Ti2I5Br in Amm2 (+1% biaxial strain in the (001) plane) was studied in rev-vdW-DF2, where its electronic density of states near the Fermi level (within about 0.2 eV) equals 0.700 states/eV per atom, its total energy per atom referenced to zero strain equals 0.445 meV atom⁻¹ and its direction-averaged in-plane stress σip (positive for tension) equals 0.364 GPa.
Within TM, Ba2CuO2F2 in I4/mmm (at a pressure of 4 GPa) is found to have an electronic density of states near the Fermi level (within about 0.2 eV) of 0.105 states/eV per atom.
PtPd in Pmmn was studied in PBEsol, where its electronic density of states near the Fermi level (within about 0.2 eV) equals 1.925 states/eV per atom, its average vF equals 2.725 10⁵ m/s, its Voigt–Reuss–Hill shear modulus equals 64.48 GPa, its VRH Young's modulus equals 178.0 GPa, its VRH Poisson's ratio equals 0.380 and its isotropic aggregate VP equals 4.432 km s⁻¹.
Sc4Ag2MgAl in R-3m (ε_[11-20] = +2.25%, uniaxial) was studied in BLYP, where its electronic density of states near the Fermi level (within about 0.2 eV) equals 1.153 states/eV per atom.
Within mBEEF, TaPd3Si5 in Imm2 is found to have an electronic density of states near the Fermi level (within about 0.2 eV) of 0.399 states/eV per atom.
Within LDA (VWN), CrMnPt6 in P4/mmm is found to have an electronic density of states near the Fermi level (within about 0.2 eV) of 1.153 states/eV per atom, a spin polarization near the Fermi level of 52.52 % and a largest local spin magnetic moment μ_spin of 3.687 μB.
TiFe2Al in P4/mmm was studied in PBEsol, where its electronic density of states near the Fermi level (within about 0.2 eV) equals 1.146 states/eV per atom, its average vF equals 1.990 10⁵ m/s, its spin polarization near the Fermi level equals -47.59 % and its largest local spin magnetic moment μ_spin equals 0.339 μB.
Within r2SCAN, Fe2WCSn in P4/mmm (using the Fe2CrCSn cell parameters) is found to have an electronic density of states near the Fermi level (within about 0.2 eV) of 0.511 states/eV per atom, a spin polarization near the Fermi level of -60.07 %, a Voigt–Reuss–Hill shear modulus of 123.8 GPa, a VRH Young's modulus of 319.5 GPa, a C11 of 417.1 GPa and a C12 of 187.3 GPa.
AlYMg2 in Fm-3m was studied in HSE06, where its electronic density of states near the Fermi level (within about 0.2 eV) equals 0.320 states/eV per atom and its average vF equals 7.514 10⁵ m/s.
Within PBEsol, MoRh8 in I4/mmm is found to have an electronic density of states near the Fermi level (within about 0.2 eV) of 1.000 states/eV per atom.
Within r2SCAN, RuRhNi3Al5 in P4mm is found to have an electronic density of states near the Fermi level (within about 0.2 eV) of 0.433 states/eV per atom.
VCo3Pd2 in C2/m was studied in N12 (remark: doubtful), where its electronic density of states near the Fermi level (within about 0.2 eV) equals 1.181 states/eV per atom, its spin polarization near the Fermi level equals -50.02 % and its largest local spin magnetic moment μ_spin equals 1.189 μB.